infinite-layer SrCuO2 (P4/mmm, No. 123), -1.2% isotropic strain within the (100) plane; PBEsol+DMFT; theoretical band-gap energy: 0.00 eV [observed: unstrained SrCuO2 (phase not stated): optical gap 1.8 eV]
Zn3SeTe2 (C2/c, No. 15); r²SCAN; atomic volume: 22.6 Å³ per atom